DFT results

the reaction Rh(MeCp)(chd)(g) + 53/2 N2O(g) → Rh(s) + 12 CO2(g) + 5 H2(g) + 53/2 N2(g) + 5/2 H2O(g) (chd: 1,3-cyclohexadiene) was studied in rev-vdW-DF2 (remark: this method missed its lab check, putting depositions too far uphill), where its reaction energy without zero-point or thermal corrections equals -60.88 eV, its Δ_rG at 200 °C, p_i = 1 bar for every gas equals -75.63 eV, its Δ_rG at 300 °C, p_i = 1 bar for every gas equals -78.28 eV and its Δ_rG at 400 °C, p_i = 1 bar for every gas equals -80.99 eV.

the reaction WO2Cl2(g) + 3/2 Si2H6(g) → W(s) + SiCl2(g) + 2 SiO(g) + 9/2 H2(g) was studied in optB88-vdW//rev-vdW-DF2 (remark: this method missed its lab check, putting depositions too far uphill), where its reaction energy without zero-point or thermal corrections equals 3.16 eV, its Δ_rG at 200 °C, p_i = 1 bar for every gas equals -0.04 eV, its Δ_rG at 300 °C, p_i = 1 bar for every gas equals -0.65 eV and its Δ_rG at 400 °C, p_i = 1 bar for every gas equals -1.26 eV.

the reaction Cu(hfac)(cod)(g) + 5/2 H2(g) + 4 O2(g) → Cu(s) + cod(g) + 5 CO2(g) + 6 HF(g) (cod: 1,5-cyclooctadiene, hfac: hexafluoroacetylacetonate) was studied in r2SCAN+rVV10//rev-vdW-DF2 (remark: this method missed its lab check, putting depositions too far uphill), where its reaction energy without zero-point or thermal corrections equals -18.77 eV, its Δ_rG at 200 °C, p_i = 1 bar for every gas equals -21.84 eV, its Δ_rG at 300 °C, p_i = 1 bar for every gas equals -22.53 eV and its Δ_rG at 400 °C, p_i = 1 bar for every gas equals -23.22 eV.

the reaction MoF6(g) + 21/2 SiH2I2(g) → MoSi2(s) + 3/2 SiF4(g) + 7 SiHI3(g) + 7 H2(g) was studied in rev-vdW-DF2 (remark: this method missed its lab check, putting depositions too far uphill), where its reaction energy without zero-point or thermal corrections equals -8.20 eV, its Δ_rG at 200 °C, p_i = 1 bar for every gas equals -9.84 eV, its Δ_rG at 300 °C, p_i = 1 bar for every gas equals -10.14 eV and its Δ_rG at 400 °C, p_i = 1 bar for every gas equals -10.47 eV.

the reaction 2 Ni(PF3)4(g) + 27 Al(CH3)3(g) + 57/2 H2(g) → Ni2Al3(s) + 24 Al(CH3)2F(g) + 33 CH4(g) + 8 PH3(g) was studied in RPBE//rev-vdW-DF2 (remark: this method missed its lab check, putting depositions too far uphill), where its reaction energy without zero-point or thermal corrections equals -47.87 eV, its Δ_rG at 200 °C, p_i = 1 bar for every gas equals -49.74 eV, its Δ_rG at 300 °C, p_i = 1 bar for every gas equals -50.72 eV and its Δ_rG at 400 °C, p_i = 1 bar for every gas equals -51.58 eV.

deposition of solid Pt from gaseous Pt(CH3)2(CO)2 and H2O2 by Pt(CH3)2(CO)2 + 7 H2O2 → Pt + 2 CO2 + 2 CO + 10 H2O, with all other species gaseous was studied in optB88-vdW//rev-vdW-DF2 (remark: this method missed its lab check, putting depositions too far uphill), where its reaction energy without zero-point or thermal corrections equals -20.83 eV, its Δ_rG at 200 °C, p_i = 1 bar for every gas equals -24.75 eV, its Δ_rG at 300 °C, p_i = 1 bar for every gas equals -25.52 eV and its Δ_rG at 400 °C, p_i = 1 bar for every gas equals -26.27 eV.

Within r2SCAN+rVV10//rev-vdW-DF2, the reaction Ir(C2H4)2(acac)(g) + 43/2 O3(g) → Ir(s) + 7 CO2(g) + 2 CO(g) + 43/2 O2(g) + 15/2 H2O(g) (acac: acetylacetonate) (remark: this method missed its lab check, putting depositions too far uphill) is found to have a reaction energy without zero-point or thermal corrections of -81.42 eV, a Δ_rG at 200 °C, p_i = 1 bar for every gas of -92.03 eV, a Δ_rG at 300 °C, p_i = 1 bar for every gas of -94.28 eV and a Δ_rG at 400 °C, p_i = 1 bar for every gas of -96.48 eV.

Within rev-vdW-DF2, the reaction Cu(hfac)(cod)(g) + [Al(N(CH3)2)3]2(g) → CuAl(s) + Al(N(CH3)2)2(hfac)(g) + cod(g) + 4 CH3NCH2(g) + 2 H2(g) (cod: 1,5-cyclooctadiene, hfac: hexafluoroacetylacetonate) (remark: this method missed its lab check, putting depositions too far uphill) is found to have a reaction energy without zero-point or thermal corrections of 5.38 eV, a Δ_rG at 200 °C, p_i = 1 bar for every gas of 0.00 eV, a Δ_rG at 300 °C, p_i = 1 bar for every gas of -0.96 eV and a Δ_rG at 400 °C, p_i = 1 bar for every gas of -1.91 eV.

the reaction 5 MoH2Cp2(g) + 3 SiH3CH3(g) → Mo5Si3(s) + 53/5 CpH(g) + 36/5 H2(g) was studied in RPBE//rev-vdW-DF2 (remark: this method missed its lab check, putting depositions too far uphill), where its reaction energy without zero-point or thermal corrections equals -0.74 eV, its Δ_rG at 200 °C, p_i = 1 bar for every gas equals -7.57 eV, its Δ_rG at 300 °C, p_i = 1 bar for every gas equals -8.94 eV and its Δ_rG at 400 °C, p_i = 1 bar for every gas equals -10.29 eV.

Within rev-vdW-DF2, the reaction Ni(Me-amd)2(g) + 4 (CH3)2NNH2(g) → Ni(s) + 2 C2H2(g) + 12 HCN(g) + 17 H2(g) (Me-amd: N,N'-dimethylacetamidinate) (remark: this method missed its lab check, putting depositions too far uphill) is found to have a reaction energy without zero-point or thermal corrections of 23.53 eV, a Δ_rG at 200 °C, p_i = 1 bar for every gas of 1.67 eV, a Δ_rG at 300 °C, p_i = 1 bar for every gas of -1.93 eV and a Δ_rG at 400 °C, p_i = 1 bar for every gas of -5.57 eV.

the reaction Ti(CH3CH(CH3)O)4(g) + 2 SiH4(g) → TiSi2(s) + 3 CH3C(CH3)O(g) + C2H2(g) + CO(g) + 8 H2(g) was studied in RPBE//rev-vdW-DF2 (remark: this method missed its lab check, putting depositions too far uphill), where its reaction energy without zero-point or thermal corrections equals 8.47 eV, its Δ_rG at 200 °C, p_i = 1 bar for every gas equals 0.58 eV, its Δ_rG at 300 °C, p_i = 1 bar for every gas equals -0.79 eV and its Δ_rG at 400 °C, p_i = 1 bar for every gas equals -2.17 eV.

the reaction 2.362 W(s) + CH3CH2OH(g) → 0.02128 W17O47(s) + 2 WC(s) + 3 H2(g) was studied in optB88-vdW//rev-vdW-DF2 (remark: not checked against measurements), where its reaction energy without zero-point or thermal corrections equals -1.32 eV, its Δ_rG at 200 °C, p_i = 1 bar for every gas equals -2.79 eV, its Δ_rG at 300 °C, p_i = 1 bar for every gas equals -2.96 eV and its Δ_rG at 400 °C, p_i = 1 bar for every gas equals -3.14 eV.